First-principles data

When the (Ti_Hf + V_O) complex in m-HfO2 (net charge -1, electron spin 1/2, host O site with 3 bonds to Hf averaging 2.08 Å, symmetry close to C1) is calculated with DD-PBE0 on HSE06 geometries, the net spin on all the Hf atoms is -0.10 electrons, the net spin on all the O atoms is 0.06 electrons and the net spin on all the Ti atoms is 1.04 electrons.